DFT results

Compound & System & Method & Mean bond length from Ge to the ligand's carboxyl O [Å] & Mean bond length from Ge to hydroxide [Å] & Number of hydrogen bonds donated to the outer waters & Number of hydrogen bonds accepted from the outer waters \\
\hline
aqueous species Ge(C$_{2}$H$_{3}$O$_{2}$)$_{2}$(OH)$_{3}$⁻ & trigonal bipyramidal, singlet, ligand bound by 2 carboxyl O; ligand, in any protonation state: acetate & B3LYP-D4/C-PCM with 12 explicit outer waters & 1.960 & 1.794 & 2 & 7 \\